Vacancy-assisted Si migration in Au (Fm-3m) (on Au's site, paired with a vacancy of Au) was studied in optB86b-vdW on r²SCAN geometries (remark: not checked against measurements), where its top of the highest hop in which the guest moves (above the lowest guest-vacancy pair) equals 0.02 eV.